The initial uptake of HfCl4 after the inhibitor 1,2,4-triazole (100 Pa; a full layer wherever it stays) on bare W(110) surface relative to amorphous SiO2 with 4.1 OH nm⁻² (precursor gas at 10 Pa) was studied in transition-state theory on r2SCAN+rVV10 (no better than guessing on published processes) (remark: this method missed its lab check on sticking probabilities; first steps on ideal surfaces, not a film's selectivity; one patch of a glass that a learned potential made; the limits are for a further step that takes 1 s or no time; the slab has a lower form; this approach missed its lab check on selectivity; uptake on W(110) may be too high), where its log10 uptake-rate ratio, W(110) over SiO2, at 350 °C (lower bound) equals -1.7 and its upper end of the range of log10(rate on W(110) / rate on SiO2) for uptake at 350 °C equals 0.0.